r2SCAN+rVV10 predicts that AgBr3Co [R3c] has a formation energy from the elements of -0.5 eV atom⁻¹. r2SCAN gives N3SnSr2Y [P2_1/m] a formation energy from the elements of -0.9 eV atom⁻¹. r2SCAN gives Al2HgNb2Si2Zn2 [Cmcm] a formation energy from the elements of -0.3 eV atom⁻¹. r2SCAN predicts that P2Sr2Ta [P4_2/mnm] has a formation energy from the elements of -0.9 eV atom⁻¹. HSE06 predicts that NaCaOsReO6 [P21] has a formation energy from the elements of -1.7 eV atom⁻¹. r2SCAN gives N4Sr2TiZn2 [Aea2] a formation energy from the elements of -0.9 eV atom⁻¹. r2SCAN gives Cu2O5PtRu [P2/m] a formation energy from the elements of -0.8 eV atom⁻¹. r2SCAN gives InZr3N5 [Cm] a formation energy from the elements of -1.3 eV atom⁻¹. r2SCAN predicts that Ba4Zn3Fe2Si3O16 [P21] has a formation energy from the elements of -2.6 eV atom⁻¹. r2SCAN gives Sr5C2Te [Cm] a formation energy from the elements of -0.5 eV atom⁻¹. r2SCAN+rVV10 predicts that MnNiS2 [P-3m1] has a formation energy from the elements of -0.8 eV atom⁻¹. r2SCAN predicts that Dy2MgS4 [I-42d] has a formation energy from the elements of -2.1 eV atom⁻¹. r2SCAN gives SrScO [Cmcm] a formation energy from the elements of -2.1 eV atom⁻¹. r2SCAN gives BaIr2Ni2O12Rb3 [R3m] a formation energy from the elements of -1.3 eV atom⁻¹. r2SCAN predicts that Cu2FeMg [I-4m2] has a formation energy from the elements of 0.2 eV atom⁻¹. r2SCAN gives MoO6PdRu [P1] a formation energy from the elements of -1.4 eV atom⁻¹. r2SCAN+rVV10 gives O5Sn3Ti [C2/m] a formation energy from the elements of -2.0 eV atom⁻¹. r2SCAN predicts that Sc3Ge2 [P21/c] has a formation energy from the elements of -0.9 eV atom⁻¹. r2SCAN+U predicts that Be4MnO5 [R3m] has a formation energy from the elements of -2.7 eV atom⁻¹. r2SCAN gives AlGaHo [Cmcm] (spin polarization neglected) a formation energy from the elements of -0.6 eV atom⁻¹. r2SCAN+U predicts that Cr4Cu8Ge7O24 [P2/m] has a formation energy from the elements of -1.6 eV atom⁻¹. r2SCAN predicts that Cr2V3N3 [I4/mmm] (no spin) has a formation energy from the elements of -0.9 eV atom⁻¹. r2SCAN gives GeN4Zr2 [Pnma] a formation energy from the elements of -1.2 eV atom⁻¹. r2SCAN+rVV10 predicts that RuTeSe5 [P-1] (no spin) has a formation energy from the elements of -0.1 eV atom⁻¹. r2SCAN gives Ni3Pd13Te2 [P4/mmm] a formation energy from the elements of -0.1 eV atom⁻¹. r2SCAN+U+rVV10 predicts that O6Sn2V [P2_1/c] has a formation energy from the elements of -2.1 eV atom⁻¹. r2SCAN gives Ho8Ir24B5 [R-3m] a formation energy from the elements of -0.7 eV atom⁻¹. r2SCAN predicts that C2NbTa [P6_3/mmc] has a formation energy from the elements of -0.6 eV atom⁻¹. r2SCAN+rVV10 gives CaH48K16LiMn6V8 [Fm-3m] a formation energy from the elements of -0.3 eV atom⁻¹. r2SCAN+rVV10 gives Al2As4W [Cm] a formation energy from the elements of -0.3 eV atom⁻¹. r2SCAN+rVV10 gives Al2Te5Ti [Cmcm] a formation energy from the elements of -0.6 eV atom⁻¹. r2SCAN+U gives SrLaFeReO6 [P4/mmm] a formation energy from the elements of -2.6 eV atom⁻¹.